First-principles data

formula & space group & method & remark & alloy formation enthalpy from the P63/mmc parent compounds TiO$_2$ and SnO$_2$ [meV/atom] \\
\hline
TiSnO4 & P63mc & MACE-MPA-0 (machine-learned potential) & doubtful: the cell and its end members may not have kept one structure & -53.81 \\